migration of silver in the plane of the coincidence interface between Ir(111) and the Ti-terminated (111) face of TiN, 16:13 coincidence cell, rotation angle 13.9°, TiN strained by 0.8% and 0.8% | DFT-r2SCAN (remark: this method missed its lab check; an idealized interface) | substitutional Ag energy relative to the most stable Ag site there: 0.00 eV
silver diffusing through bulk copper | DFT-r2SCAN (remark: this method missed its lab check) | substitutional Ag energy relative to the most stable Ag site there: 0.00 eV | ΔE(Ag_Cu–V_Cu) vs. the lowest-energy Ag configuration there: 1.00 eV